{"compound": "HgTe", "space_group": "F-43m", "method": "PBEsol", "ΔHf [eV/atom]": -0.17, "experimental value": "formation enthalpy = -32.2 kJ/mol (cubic, 298 K)"}
{"compound": "CrFI2", "space_group": "Immm", "method": "TM", "remark": "doubtful: it includes the strain energy of another functional's geometry", "ΔHf [eV/atom]": -1.35}